Calculations on α-gallium oxide(0001) (9.1 Å thick film) with HSE06@PBE yield an E_vac − E_VBM of 8.20 eV.

With HSE06 hybrid DFT, we obtain for a two-dimensional (2D) nanosheet of InGaSeTe in P3m1, no. 156 (N = 2 layers) (remark: doubtful) an E_vac − E_VBM of 5.75 eV.

Calculations on rutile-type silica(110) (6.0 Å thick film) with RPBE yield an E_vac − E_VBM of 8.01 eV. In the lab, SiO2 (amorphous) shows an ionisation energy of 9.4 eV.

Calculations on a two-dimensional (2D) nanosheet of Cd2AsI in P3m1, no. 156 (1-layer) with DFT-LDA (remark: doubtful) yield an E_vac − E_VBM of 4.37 eV.

With revPBE+D3(BJ), we obtain for a two-dimensional (2D) nanosheet of BiSbSeTe2 in R3m, no. 160 (N = 3 layers) (remark: doubtful) an E_vac − E_VBM of 4.83 eV.

With DFT (PBEsol), we obtain for MgZnSSe(11-20) in R3m, no. 160 (4.0 Å thick film) an E_vac − E_VBM of 6.10 eV.

With PBE+D3(BJ), we obtain for a two-dimensional (2D) nanosheet of PbCdTe2 in R3m, no. 160 (1-layer) (remark: doubtful) an E_vac − E_VBM of 5.36 eV.

Calculations on beta-silicon nitride(0001) (4.4 Å thick film) with r²SCAN+D3(BJ) yield an E_vac − E_VBM of 5.99 eV.

Calculations on Ge3C(11-20) in P3m1, no. 156 (7.2 Å thick film) with DFT (PBEsol) yield an E_vac − E_VBM of 4.45 eV.

With DFT (PBEsol), we obtain for the (010) face of HfZrO4 (HZO) in Pmmn, no. 59 (5.4 Å thick film) an E_vac − E_VBM of 4.92 eV.

With DFT-LDA, we obtain for Hg4ZnTe5(11-20) in R3m, no. 160 (9.1 Å thick film) an E_vac − E_VBM of 5.18 eV.

With DFT (PBEsol), we obtain for the (001) face of LuTaO4 (lutetium tantalate) in P2/c, no. 13 (10.5 Å thick film) an E_vac − E_VBM of 6.60 eV.

With r2SCAN meta-GGA, we obtain for zinc-blende tin carbide(110) (5.3 Å slab, dangling bonds saturated with H) an E_vac − E_VBM of 4.83 eV.

Calculations on PbSnSSe(11-20) in R3m, no. 160 (4.3 Å thick film) with DFT (PBE) yield an E_vac − E_VBM of 4.70 eV.

With PBE+D3, we obtain for Cd2HgF6(100) in Immm, no. 71 (7.7 Å thick film) an E_vac − E_VBM of 6.96 eV.

With r²SCAN+rVV10, we obtain for the (010) surface of GeSiO4 in Cmmm (15.3 Å film) an E_vac − E_VBM of 8.04 eV.

With WC, we obtain for the (110) surface of zinc-blende AlP in F-43m (9.7 Å film) an E_vac − E_VBM of 5.53 eV.

Calculations on a two-dimensional (2D) nanosheet of WMoO6 in Pmn2_1, no. 31 (N = 2 layers) with r²SCAN0 yield an E_vac − E_VBM of 10.56 eV.

Calculations on NaBeAs(11-20) in P6_3/mmc, no. 194 (3.8 Å thick film) with HSEsol yield an E_vac − E_VBM of 4.71 eV.

With DFT-LDA, we obtain for Ga3Al2As5(100) in Imm2, no. 44 (4.1 Å thick film) an E_vac − E_VBM of 5.47 eV.

Calculations on Y2ScInN4(110) in P4mm, no. 99 (4.7 Å thick film) with DFT (PBEsol) yield an E_vac − E_VBM of 3.40 eV.

With PBE+D3(BJ), we obtain for a (110) film of NaI (about 11 Å thick) an E_vac − E_VBM of 5.54 eV.

Calculations on the (111) surface of antifluorite Li2Te in Fm-3m (14.9 Å film) with SCAN yield an E_vac − E_VBM of 4.68 eV.

Calculations on LiBeAs(001) in P4/nmm, no. 129 (18.2 Å thick film) with PBE0@PBE yield an E_vac − E_VBM of 3.80 eV.

Calculations on AlTaN2O(010) in Cc, no. 9 (9.2 Å thick film) with B3LYP yield an E_vac − E_VBM of 5.94 eV.

Calculations on monoclinic zirconia(001) in P2_1/c, no. 14 (5.3 Å thick film) with HSE06@PBE yield an E_vac − E_VBM of 8.28 eV.

Calculations on CdHgSSe(11-20) in R3m, no. 160 (8.5 Å thick film) with DFT (PBE) yield an E_vac − E_VBM of 5.60 eV.

With DFT-LDA, we obtain for ZrGeTe4(110) in Cmc2_1, no. 36 (3.8 Å thick film) an E_vac − E_VBM of 5.15 eV.

Calculations on the (001) surface of diamond cubic Si in Fd-3m (5.5 Å film, hydrogen-capped) with DFT (PBE) yield an E_vac − E_VBM of 5.40 eV.

With HSE06@PBE, we obtain for RbLuSe2(11-20) in R-3m, no. 166 (4.2 Å thick film) an E_vac − E_VBM of 5.65 eV.

With WC, we obtain for the (0001) face of GaAs (gallium arsenide) in R-3m, no. 166 (6.7 Å thick film) an E_vac − E_VBM of 4.65 eV. Experimentally, GaAs (F-43m) has an ionisation energy of 5.5 eV (photoemission threshold).

With r2SCAN meta-GGA, we obtain for a two-dimensional (2D) nanosheet of 1T-platinum diselenide in P-3m1, no. 164 (N = 2 layers) an E_vac − E_VBM of 5.05 eV.